First-principles data

the reaction Pt(CH3)(Cp)* → Pt(CH3)* + (Cp)* on Pt(111); optB88-vdW//rev-vdW-DF2 (remark: this method puts whole depositions too far uphill; an adsorbate's ring lies on the surface, and has nearly left its metal); ΔE_rxn (species adsorbed separately) -0.15 eV
reaction Al(acac)Cl* → AlCl* + acac* on Al-terminated NiAl(100), acac: acetylacetonate; optB88-vdW//rev-vdW-DF2 (remark: this method puts whole depositions too far uphill); ΔE_rxn (species adsorbed separately) 0.13 eV
reaction of adsorbed Al(CH3)3 with adsorbed RhCl(PF3)2 to form adsorbed Al(CH3)3Cl and Rh(PF3)2 on Rh(100); RPBE//rev-vdW-DF2 (remark: this method puts whole depositions too far uphill; a bond is so stretched that an adsorbate may be little more than its pieces; a ligand is bound by another atom than usual); ΔE_rxn (species adsorbed separately) 0.71 eV
bare Ru(0001) surface, reaction AlHMe2 → AlMe2* + H* (dissociative adsorption), 1.01 nm² supercell; r2SCAN+rVV10 (remark: not checked against measurements); E_rxn at the most stable site found (product vs. separated reactants) -3.22 eV
B/P co-doped amorphous silica (3 B and 2 P per 14 Si, Si28B6P4O75 supercell), reaction P-O + CH3OH → P-OCH3 + H-O of one molecule with one P-O bond, attack on P in one PO4 unit, breaking a representative 1.57 Å bond to the O that bridges 1 P and 1 Si at 163°; r2SCAN+rVV10 (remark: this method missed its lab check on reaction energies; the glass is a bond-switching model); net reaction energy E_rxn (reference: molecule in vacuum and empty glass matrix, negative values favorable) -0.02 eV
the reaction Si(CH3)3(OC(CH3)(CHC(CH3)(O)))* → acac* + Si(CH3)3* on Co(0001), acac: acetylacetonate; rev-vdW-DF2 (remark: not checked against measurements); ΔE_rxn (species adsorbed separately) 0.06 eV
amorphous SiO2 with a surface OH concentration of 4.1 per nm², reaction O-H* + O-Fe(C5H5)* → (O)2Fe* + CpH (later ligand exchange; following O-H* + FeCp2 → O-Fe(C5H5)* + CpH; the grafted Fe is bonded to one O and one OH of the surface), 1.45 nm² supercell; RPBE//r2SCAN+rVV10 (remark: not checked against measurements; may be largely strain; one patch of a glass that a learned potential made; the path was followed in a higher electronic state); E_rxn, adsorbed final state, no desorption 0.21 eV; energy needed to release the adsorbed product into the gas phase 0.46 eV
dimerized Si0.5Ge0.5(100)-(2×1) with all dimer atoms singly capped by hydrogen, etch step (*Si)GeH3 → *SiH + GeH2(g) (GeH2 leaving; once the site has reacted with 2 H2), 1.22 nm² cell, at the germanium atom that initially has bonds of 1.53, 1.53 and 1.54 Å to hydrogen and 2.40 Å to silicon and loses the 1.53 and 2.40 Å bonds; HSE06-D3(BJ)//r2SCAN+rVV10 (remark: r2SCAN+rVV10 missed its lab check on desorption; may include the relief of strain in an etched pit; one random arrangement of the alloy); reaction energy (products separated) 2.09 eV
HfF4(100), ligand transfer F* + SiBr4 → Br* + SiFBr3, which hands Br to a top Hf atom (originally bonded to 6 F), 1.52 nm² cell; HSE06-D3(BJ)//r2SCAN+rVV10 (remark: not checked against measurements; the product has a lower form); energy of the separated products relative to the separated reactants 0.09 eV; energy of the desorbed gaseous product relative to its adsorbed state 0.81 eV
the reaction TiCl* → Ti* + Cl* on Si/Ti-terminated Ti5Si3(0001); rev-vdW-DF2 (remark: this method puts whole depositions too far uphill; the program warned about an electronic state); ΔE_rxn (species adsorbed separately) -0.40 eV
surface reaction W(CH3)Cl5_ads → WCl5_ads + CH3_ads over W(110); r2SCAN+rVV10//rev-vdW-DF2 (remark: this method puts whole depositions too far uphill); ΔE_rxn (species adsorbed separately) -3.54 eV
hydroxyl-covered α-Al2O3(0001) surface bearing 15.3 bridging OH groups nm⁻², reaction O-H* + O-ZrCl3* → (O)2ZrCl2* + HCl (later ligand exchange; following O-H* + ZrCl4 → O-ZrCl3* + HCl; the grafted Zr is bonded to one O and two OH of the surface), 1.37 nm² supercell; HSE06-D3(BJ)//r2SCAN+rVV10 (remark: not checked against measurements); reaction energy to infinitely separated products (best site among those sampled) 1.55 eV